We ran B3LYP-D4/C-PCM with 12 explicit outer waters on aqueous [Ni(NH3)3(H2O)3]³⁺ (octahedral, doublet) and found that its mean bond length from Ni to ammonia is 1.936 Å, its mean bond length from Ni to water is 2.094 Å, its number of hydrogen bonds donated to the outer waters is 12 and its number of hydrogen bonds accepted from the outer waters is 2.
When [Ni(NH3)(H2O)5]3+ (solvent: water) (octahedral, doublet) is calculated with B3LYP-D4/C-PCM with 12 explicit outer waters, the mean bond length from Ni to ammonia is 1.904 Å, the mean bond length from Ni to water is 2.001 Å, the number of hydrogen bonds donated to the outer waters is 12 and the number of hydrogen bonds accepted from the outer waters is 1.